First-principles data

| compound | symmetry | functional | average DOS within approximately ±0.2 eV of the Fermi level [states/eV per atom] |
|---|---|---|---|
| Pt3TeS5 | Cm, no. 8 | r2SCAN+rVV10 | 0.071 |
| Ir2CuAl4 | R-3m, no. 166 | HLE17 | 0.297 |